DFT results

- Sn₃Au₂La (C2/m): r2SCAN meta-GGA electrons per atom (filled shells, Sn 5s) 1.5, band centre from the Fermi level (filled shells, Sn 5s) -7.38 eV, electrons per atom (filled shells, Sn 5p) 2.6, band centre from the Fermi level (filled shells, Sn 5p) -3.14 eV
- Au₄MgSc₅ (P4/mmm): r2SCAN meta-GGA interband ε2 (3 eV) 6.9, interband ε2 (5 eV) 7.5